Computed values

TlBaSrYCu2O7 in Pm by r2SCAN shifted to the HSE06 gap -> n (E ∥ c, λ = 589 nm) 2.31, real part of the refractive index for E ∥ a at 589 nm 2.59, nb(589 nm) 2.60